r2SCAN meta-GGA run on amorphous InGaZnO4 (cooled at 270 K/ps), Ga atom (bonded to 4 O; to 5 O without the defect; 2.21 Å from the defect) at an O vacancy (charge +2; the missing O was bonded to 1 In, 1 Ga and 2 Zn; nearest metals Ga at 2.2 Å, In at 2.4 Å, Zn at 2.7 Å, Zn at 2.9 Å and Ga at 3.3 Å) (remark: not checked against measurements; a learned potential made the glass; without the cell's charged background, about 0.2 eV higher per unit of positive charge; with the core hole its sign may differ) finished: Ga 1s binding energy shift in the initial-state approximation, relative to the Ga mean in the pristine film = 0.29 eV, Ga 1s binding energy shift in the initial-state approximation, relative to the same atom without the defect = 0.54 eV